1. F on O's site in amorphous In-Ga-Zn oxide (In:Ga:Zn = 1:3:2), at an O site originally bonded to Ga at 1.85 Å, In at 2.09 Å, In at 2.09 Å, Fermi level at the conduction band minimum, against ½F2 and ½O2: HSE06 (relaxed in HSE06) (remark: a learned potential made the glass; not checked against measurements; one site in one model) energy of formation for charge state +1 -0.39 eV, energy of formation for charge state -1 -0.03 eV